* α-cristobalite SiO2(101) with 4.9 single silanols per nm², C atom (in C8H24GeO2SbSi2; bonded to 3 H and O; one of 2 alike) of the adsorbed product of the step O-Ge(OMe)3* + Sb(SiMe3)3 → O-Ge(OMe)2(Sb(SiMe3)2)* + SiMe3(OMe) (earlier: Ge(OMe)4 binds at O-H and loses OMe as MeOH), coverage 0.61 per nm²: r2SCAN on r2SCAN+rVV10 geometries (remark: the product may have lower forms) ground-state Bader charge of C 0.56 e, full span of initial-state C 1s XPS shifts within the set of like atoms (highest − lowest) 0.19 eV
* Al₃Sc in Pm3̄m, Si substituting for Sc at the (111) coherent twin boundary, mirror twin: r2SCAN (VASP) ΔV_rel at a site remote from the fault plane -1.2 Å3